Crystal, System, Functional, Remark, Result
a-InGaZnO4 model prepared by cooling at 3 K/ps, "O atom (bonded to 1 In, 1 Ga and 1 Zn; 3.03 Å from the defect) at an O vacancy holding one H (charge -1; as H on metal; the missing O was bonded to 1 In, 1 Ga and 2 Zn; nearest metals Ga at 1.7 Å, Zn at 1.9 Å, In at 2.4 Å, Zn at 2.5 Å and Ga at 3.5 Å)", r2SCAN, "such values missed their lab check; a learned potential made the glass; it may ionize in a larger cell; metals trap two of the electrons, and in HSE06 such forms are almost never as stable as charge +1", ¹⁷O quadrupolar coupling constant C_Q 4.94 MHz; asymmetry parameter of the nuclear quadrupole interaction 0.72
a-GaZnO (Ga:Zn = 1:5), "O atom (bonded to 4 Zn at 1.93 to 2.02 Å) (the lower in coupling of 2 such), defect-free, quenched sample 2", LAK on r2SCAN geometries, "such values missed their lab check; a learned potential made the glass; the sign means little, as η is near 1", ¹⁷O quadrupolar coupling constant C_Q -1.74 MHz
amorphous indium gallium zinc oxide with an atomic ratio of In:Ga:Zn = 2:1:2, "O atom (bonded to 1 In, 1 Ga and 2 Zn; 3.11 Å from the defect) at interstitial H (charge -1; as H on metal; nearest metals Zn at 1.6 Å, Ga at 1.8 Å, In at 3.0 Å, Zn at 3.5 Å and In at 3.5 Å)", LAK on r2SCAN geometries, such values missed their lab check; a learned potential made the glass; usually not the lowest form at this charge; includes a lasting rearrangement of the glass, ¹⁷O quadrupolar coupling constant C_Q -1.56 MHz
amorphous indium gallium zinc oxide with an atomic ratio of In:Ga:Zn = 5:1:6, "O atom (bonded to 3 In and 1 Zn; to 2 In and 2 Zn without the defect; 2.70 Å from the defect) at interstitial H (charge -1; as a hydroxyl; nearest metals Zn at 2.3 Å, Zn at 2.4 Å, In at 2.7 Å, In at 2.7 Å and In at 3.1 Å)", LAK on r2SCAN geometries, "such values missed their lab check; a learned potential made the glass; metals trap two of the electrons, and in HSE06 such forms are almost never as stable as charge +1; includes a lasting rearrangement of the glass", ¹⁷O quadrupolar coupling constant C_Q 1.92 MHz
amorphous In-Ga-Zn oxide (In:Ga:Zn = 1:1:2), "O atom (bonded to 2 In, 1 Ga and 1 Zn; to 2 In and 1 Ga without the defect; 3.56 Å from the defect) at an O vacancy (charge 0; the missing O was bonded to 1 In, 1 Ga and 2 Zn; nearest metals Zn at 1.6 Å, Zn at 1.7 Å, In at 2.1 Å, Ga at 2.9 Å and Ga at 3.7 Å)", HSE06 on r2SCAN geometries, such values missed their lab check; a learned potential made the glass; includes a lasting rearrangement of the glass, ¹⁷O quadrupolar coupling constant C_Q 4.33 MHz
amorphous indium gallium zinc oxide with an atomic ratio of In:Ga:Zn = 3:2:1, "O atom (bonded to 3 In and 1 Ga; 3.86 Å from the defect) at interstitial H (charge -1; as H on metal; nearest metals Zn at 1.8 Å, In at 1.9 Å, Ga at 2.9 Å, Zn at 3.1 Å and In at 3.1 Å)", r2SCAN, such values missed their lab check; a learned potential made the glass; usually not the lowest form at this charge, ¹⁷O quadrupolar coupling constant C_Q 2.88 MHz; asymmetry parameter of the nuclear quadrupole interaction 0.08
a-InZnO (In:Zn = 1:3), "O atom (bonded to 3 In and 1 Zn; 3.74 Å from the defect) at an O vacancy holding two H (charge +2; as one H on metal and a hydroxyl; the missing O was bonded to 3 In and 1 Zn; nearest metals Zn at 2.1 Å, In at 2.1 Å, In at 2.2 Å, In at 2.7 Å and Zn at 2.8 Å)", HSE06 on r2SCAN geometries, such values missed their lab check; a learned potential made the glass, ¹⁷O quadrupolar coupling constant C_Q -1.67 MHz
amorphous indium gallium zinc oxide with an atomic ratio of In:Ga:Zn = 2:1:3, "O atom (bonded to 1 In, 1 Ga and 1 Zn; 3.01 Å from the defect) at an O vacancy holding two H (charge 0; as two H on metals; the missing O was bonded to 1 In and 2 Zn; nearest metals Zn at 2.2 Å, In at 2.2 Å, Zn at 2.4 Å, In at 2.9 Å and Zn at 3.2 Å)", HSE06 on r2SCAN geometries, such values missed their lab check; a learned potential made the glass, ¹⁷O quadrupolar coupling constant C_Q 5.22 MHz
a-InGaO (In:Ga = 1:1), "O atom (bonded to 3 In and 1 Ga at 1.96 to 2.21 Å), defect-free, quenched sample 3", HSE06 on r2SCAN geometries, such values missed their lab check; a learned potential made the glass, ¹⁷O quadrupolar coupling constant C_Q 2.99 MHz
a-InZnO (In:Zn = 2:1), "O atom (bonded to 3 In and 1 Zn; 3.20 Å from the defect) at an O vacancy holding two H (charge 0; as two H on metals; the missing O was bonded to 4 In; nearest metals In at 2.1 Å, In at 2.2 Å, In at 2.7 Å, In at 3.0 Å and In at 3.5 Å)", LAK on r2SCAN geometries, such values missed their lab check; a learned potential made the glass; the structure isn't a minimum in HSE06, ¹⁷O quadrupolar coupling constant C_Q -1.33 MHz
a-InGaO (In:Ga = 1:2), "O atom (bonded to 1 In and 2 Ga; 2.74 Å from the defect) at interstitial H (charge -1; as H on metal; nearest metals Ga at 1.8 Å, In at 1.9 Å, In at 2.7 Å, Ga at 2.9 Å and Ga at 3.4 Å)", HSE06 on r2SCAN geometries, such values missed their lab check; a learned potential made the glass; usually not the lowest form at this charge, ¹⁷O quadrupolar coupling constant C_Q 3.53 MHz
amorphous indium gallium zinc oxide with an atomic ratio of In:Ga:Zn = 3:1:1, "O atom (bonded to 3 In and 1 Ga; 3.30 Å from the defect) at an O vacancy (charge +2; the missing O was bonded to 2 In and 2 Zn; nearest metals In at 2.2 Å, In at 2.3 Å, Zn at 2.4 Å, Zn at 2.8 Å and Zn at 3.0 Å)", r2SCAN, "such values missed their lab check; a learned potential made the glass; the sign means little, as η is near 1", ¹⁷O quadrupolar coupling constant C_Q -1.51 MHz; asymmetry parameter of the nuclear quadrupole interaction 0.92
amorphous indium gallium zinc oxide with an atomic ratio of In:Ga:Zn = 3:1:2, "O atom (bonded to 1 Ga and 3 Zn at 1.89 to 2.11 Å), defect-free, quenched sample 6", HSE06 on r2SCAN geometries, such values missed their lab check; a learned potential made the glass, ¹⁷O quadrupolar coupling constant C_Q -1.99 MHz
amorphous indium gallium zinc oxide with an atomic ratio of In:Ga:Zn = 1:3:2, "O atom (bonded to 2 Ga and 1 Zn at 1.83 to 2.17 Å), defect-free, quenched sample 2", r2SCAN, such values missed their lab check; a learned potential made the glass, ¹⁷O quadrupolar coupling constant C_Q 4.17 MHz; asymmetry parameter of the nuclear quadrupole interaction 0.87
a-InZnO (In:Zn = 1:5), "O atom (bonded to 3 In and 1 Zn; 3.58 Å from the defect) at interstitial H (charge -1; as H on metal; nearest metals Zn at 1.7 Å, Zn at 1.9 Å, In at 2.5 Å, Zn at 2.6 Å and Zn at 2.7 Å)", r2SCAN, such values missed their lab check; a learned potential made the glass; usually not the lowest form at this charge, ¹⁷O quadrupolar coupling constant C_Q 2.94 MHz; asymmetry parameter of the nuclear quadrupole interaction 0.88
amorphous Ga2O3 (a-Ga2O3), "O atom (bonded to 3 Ga; 3.01 Å from the defect) at an O vacancy holding one H (charge +1; as H on metal; the missing O was bonded to 3 Ga; nearest metals Ga at 1.7 Å, Ga at 1.9 Å, Ga at 2.5 Å, Ga at 3.1 Å and Ga at 3.5 Å)", r2SCAN, such values missed their lab check; a learned potential made the glass, ¹⁷O quadrupolar coupling constant C_Q 5.60 MHz; asymmetry parameter of the nuclear quadrupole interaction 0.14